Simulation summary

| Formula | Symmetry | Case | Theory | Remark | Result | experiment |
|---|---|---|---|---|---|---|
| GaAlAs2 | Pmm2 | - | PET-OMAD-S (machine-learned potential) | - | elastic Debye temperature 333.8 K | - |
| Sn₅S₂Se₃ | I4/mmm | with the lattice vectors of Pb₅S₂Se₃ | PBEsol | doubtful: the gap is so narrow that the bands may be crossed or inverted | calculated smallest direct gap 0.053 eV | - |
| Ba₆ZrTe₃Se₅ | Fmm2 | - | HSE06 | - | electron effective mass 0.64 electron masses | - |
| La₄TeSe₃At₄ | Cm | - | r2SCAN+D4 | - | volume 41 Å³ per atom | - |
| YPt3P | P4mm | -3% biaxial strain in the (001) plane | optB86b-vdW | - | lowest optical phonon at the zone centre (negative if imaginary) 80.26 cm⁻¹ | - |
| ZnTe | - | uniaxial [111] strain of +1.6%, laterally clamped | PBEsol | - | lowest optical phonon at the zone centre (negative if imaginary) 174.6 cm⁻¹ | - |
| HgZn₄Te₅ | R3m | at a pressure of 1.5 GPa | Stillinger-Weber (force field) | - | lowest optical phonon at the zone centre (negative if imaginary) 27.60 cm⁻¹ | - |
| HgCd3S3Se | R3m | - | PBEsol | - | elastic constant C33 91.57 GPa; elastic constant C44 14.19 GPa; Poisson's ratio (Hill average) 0.370; longitudinal speed of sound in a polycrystal 3.739 km/s; transverse speed of sound in a polycrystal 1.698 km/s; elastic Debye temperature 193.2 K | - |
| NaBO2 | Cmc21 | -1.5% uniaxial strain along [010] | vdW-DF3-opt2 | - | energy relative to the unstrained cell 0.435 meV/atom; uniaxial stress, positive in tension -0.807 GPa | - |
| Li2O | Fm-3m | - | r2SCAN | - | static dielectric constant 7 | static permittivity 6 (at 7-15 GHz, before irradiation, microwave cavity perturbation) |
| InAl4Sb5 | Cm | - | r2SCAN | - | lattice constant a 14.65 Å; lattice constant b 4.421 Å; lattice constant c 10.82 Å; density 4.528 g/cm³; mean distance to the nearest neighbour 2.686 Å; β of the conventional cell 119.5 ° | - |
| Mg₃GeTe₄ | I4̄2m | - | PBEsol | - | volume 34 Å³ per atom | - |
| Sc₃Ag₂ | P3̄m1 | - | SCAN | - | density of states within about 0.2 eV of the Fermi level 0.922 states/eV per atom | - |
| Sn4Se3S3 | P2/m | - | HSE06+D3(BJ) | - | calculated band gap 0.0 eV | - |
| MnAu5 | P-62m | - | PET-OMat-S (machine-learned potential) | - | bulk modulus 126 GPa | - |
| CoPdNi₂ | R3m | biaxially strained by +2.4% in the (0001) plane, cell otherwise fixed | r2SCAN | - | mean distance to the nearest neighbour 2.500 Å; shortest distance from Co to its first shell of neighbours 2.452 Å; longest distance from Co to its first shell of neighbours 2.640 Å | - |